{"compound": "Mo3S2SeTe3", "space_group": "#8", "system": "at 4 GPa", "method": "r²SCAN+D3(BJ)", "calculated energy band gap [eV]": 0.57}